hexagonal Ag$_3$Ti (P6$_3$/mmc), biaxially strained by +1% in the (0001) plane by PBEsol+SOC => total magnetic moment per atom 0.23 μB/atom
trigonal La$_3$LuS$_6$ (P3m1) by PBEsol => effective mass of electrons 0.76 m₀
monoclinic Se$_2$Te (C2), uniaxially strained by +0.8% along [010] by optB86b-vdW (remark: doubtful: it relaxed to a cell whose proportions differ from the given one's by over 8%; without LO-TO splitting) => maximum zone-center phonon frequency (no LO-TO splitting) 171 1/cm
SrHfO3 (R-3), +1% biaxial strain in the (0001) plane by PBEsol => frequency of the lowest Γ-point optical mode (negative values denote imaginary frequencies) 113.2 1/cm, average ε$_∞$ 3.947, zero-frequency electronic refractive index (directional average) 1.987, birefringence Δn (n$_e$ − n$_o$) -0.109
rhombohedral AsCdGaS (R3m) by r2SCAN => harmonic mean of the directional hole effective masses 0.150 m₀
tetragonal AlCuGa (P4/nmm) by r2SCAN => density of states within about 0.2 eV of the Fermi energy 0.266 states/eV per atom, direction-averaged Drude plasma frequency 8.008 eV, Drude plasma frequency for light polarized in the basal plane 8.144 eV, ħω_p,c 7.727 eV, directionally averaged resistivity–mean free path product 9.379 10⁻¹⁶ Ω m², in-plane ρλ product 9.084 10⁻¹⁶ Ω m²
trigonal Ga$_5$In$_3$S$_3$Se$_5$ (P3m1), under an applied pressure of 4 GPa by r2SCAN+D3(BJ) => frequency of the lowest Γ-point optical mode (negative values denote imaginary frequencies) 20.33 1/cm
tetragonal As$_4$In$_5$Sb (I$\bar{4}$m2), uniaxially strained by +2.4% along [001] by SOGGA (remark: without LO-TO splitting) => maximum zone-center phonon frequency (no LO-TO splitting) 220 1/cm
Cs2SiCl5I (I4mm) by PBEsol+D3 => formation energy per atom -1.68 eV atom⁻¹
hexagonal BrHIY (P6$_3$mc), uniaxially strained by +1% along [0001] by HSE06+D3 => frequency of the lowest Γ-point optical mode (negative values denote imaginary frequencies) 10.42 1/cm
CsCl-type CuY by PBEsol => atomic volume 20.1 Å³ per atom
rhombohedral thallium bismuth sulfide (R$\bar{3}$m) by r2SCAN (remark: doubtful) => static ε$_r$ 104.8
Rb4MgP2 (R-3m) by PBEsol => frequency of the lowest Γ-point optical mode (negative values denote imaginary frequencies) 38.03 1/cm
MgZr2Al (P4/mmm) by r2SCAN+rVV10 (remark: doubtful: it includes the strain energy of another functional's geometry) => formation energy per atom -0.24 eV atom⁻¹
trigonal AlPSSi (P3m1) by LDA => C$_{13}$ 11.86 GPa, C$_{33}$ 25.77 GPa, C$_{44}$ 6.44 GPa, Poisson's ratio (Voigt–Reuss–Hill average) 0.251
monoclinic C$_3$GeSiSn (Cm) by SevenNet-0 (machine-learned potential) => atomic volume 12.8 Å³ per atom